Q: What does r²SCAN give for Cr<sub>2</sub>N (No. 13)?
A: The max. atomic-sphere spin moment m<sub>s</sub> is 2.23 μB.

Task: estimate the r²SCAN result for Y<sub>2</sub>CoZn<sub>3</sub> (No. 8).
Answer: max. atomic-sphere spin moment m<sub>s</sub> 1.71 μB

Q: What does r²SCAN give for Sr<sub>2</sub>ScUS<sub>6</sub> (No. 14)?
A: The max. atomic-sphere spin moment m<sub>s</sub> is 1.17 μB and the min E(other magnetic orders) − min E(altermagnetic orders) is -0.8 meV per magnetic atom.

Task: estimate the r²SCAN result for LaCoGaN (P4/nmm).
Answer: max. atomic-sphere spin moment m<sub>s</sub> 0.45 μB

Task: estimate the r²SCAN result for Ba<sub>4</sub>LaRu<sub>3</sub>O<sub>12</sub> (No. 8).
Answer: max. atomic-sphere spin moment m<sub>s</sub> 1.30 μB

Q: What does r²SCAN give for Ta<sub>2</sub>Fe<sub>3</sub>Ir (No. 194)?
A: The max. atomic-sphere spin moment m<sub>s</sub> is 2.63 μB and the min E(other magnetic orders) − min E(altermagnetic orders) is -181 meV per magnetic atom.

Task: estimate the r2SCAN+U result for Li2MnBr4 (Cmmm).
Answer: max. atomic-sphere spin moment m<sub>s</sub> 4.57 μB

Q: What does r²SCAN give for CrRh (No. 12)?
A: The max. atomic-sphere spin moment m<sub>s</sub> is 2.89 μB.

Q: What does r²SCAN give for CaMnCoC<sub>2</sub> (No. 119)?
A: The max. atomic-sphere spin moment m<sub>s</sub> is 1.75 μB.

Q: What does r²SCAN give for MgTi<sub>2</sub>Pd<sub>3</sub> (No. 123)?
A: The max. atomic-sphere spin moment m<sub>s</sub> is 0.62 μB.

Q: What does r2SCAN+U+rVV10 give for VSe<sub>2</sub>F<sub>5</sub> (No. 2)?
A: The max. atomic-sphere spin moment m<sub>s</sub> is 0.75 μB.

Q: What does r²SCAN give for Zr<sub>2</sub>Ta<sub>3</sub>Fe (No. 166)?
A: The max. atomic-sphere spin moment m<sub>s</sub> is 1.58 μB.

Q: What does r2SCAN+U+rVV10 give for W2OF8 (P1)?
A: The max. atomic-sphere spin moment m<sub>s</sub> is 0.34 μB.

Task: estimate the r2SCAN+U result for CsPbCrF<sub>6</sub> (No. 74).
Answer: max. atomic-sphere spin moment m<sub>s</sub> 2.39 μB, mean spin-splitting energy over the uppermost 1 eV of the occupied bands 0.079 eV, average spin splitting in the lowest 1 eV of unoccupied states 0.026 eV and min E(other magnetic orders) − min E(altermagnetic orders) -0.2 meV per magnetic atom

Task: estimate the r2SCAN+U result for Fr<sub>2</sub>NpO<sub>4</sub> (No. 139).
Answer: max. atomic-sphere spin moment m<sub>s</sub> 0.95 μB

Q: What does r²SCAN give for Hf<sub>3</sub>Ti<sub>2</sub>Ir<sub>3</sub> (No. 193)?
A: The max. atomic-sphere spin moment m<sub>s</sub> is 0.25 μB.

Task: estimate the r2SCAN+rVV10 result for PuTeBr (No. 63).
Answer: max. atomic-sphere spin moment m<sub>s</sub> 4.84 μB

Q: What does r²SCAN give for Cr<sub>2</sub>Zn<sub>9</sub>Ga<sub>3</sub> (No. 164)?
A: The max. atomic-sphere spin moment m<sub>s</sub> is 2.49 μB.

Task: estimate the r2SCAN+U result for MnGeF4 (Pmn21).
Answer: max. atomic-sphere spin moment m<sub>s</sub> 4.20 μB and min E(other magnetic orders) − min E(altermagnetic orders) -5.0 meV per magnetic atom

Task: estimate the r²SCAN result for AgCrTiS<sub>4</sub> (No. 8).
Answer: max. atomic-sphere spin moment m<sub>s</sub> 2.69 μB

Q: What does r2SCAN+U give for CdCo<sub>3</sub>P<sub>8</sub>O<sub>24</sub> (No. 5)?
A: The max. atomic-sphere spin moment m<sub>s</sub> is 2.65 μB.

Q: What does r2SCAN+U give for Ba<sub>3</sub>Mn<sub>2</sub>HfO<sub>9</sub> (No. 194)?
A: The max. atomic-sphere spin moment m<sub>s</sub> is 2.59 μB and the min E(other magnetic orders) − min E(altermagnetic orders) is -8.6 meV per magnetic atom.

Task: estimate the r2SCAN+rVV10 result for CsTiAt<sub>3</sub> (No. 194).
Answer: max. atomic-sphere spin moment m<sub>s</sub> 1.61 μB and min E(other magnetic orders) − min E(altermagnetic orders) -228 meV per magnetic atom

Task: estimate the r2SCAN+rVV10 result for Nb<sub>3</sub>Cl<sub>8</sub> (No. 164).
Answer: max. atomic-sphere spin moment m<sub>s</sub> 0.17 μB